Calculated properties

At the DFT-PBE level, Hf2P2S [P-3m1] (remark: doubtful: the gap is so narrow that the bands may be crossed or inverted) shows a calculated Eg^dir of 0.762 eV.

According to DFT-r2SCAN, LiScS2 [#166] ((0001) biaxial strain, ε∥ = -3%, ε⊥ = 0) has a lowest ω_opt(Γ) (< 0 if imaginary) of 209.6 cm^-1.

According to DFT-r2SCAN, zinc-blende SnC [#216] has a hole effective mass (harmonic mean over directions) of 0.185 m₀, a Voigt–Reuss–Hill shear modulus of 92.58 GPa, a Hill-averaged Young's modulus of 226.5 GPa, a C11 of 216.1 GPa and a C12 of 96.58 GPa.

At the DFT-PBE level, Rh4CoPb2P [#55] shows a lattice constant a of 6.211 Å, a unit cell dimension b of 10.72 Å and a c lattice constant of 3.930 Å.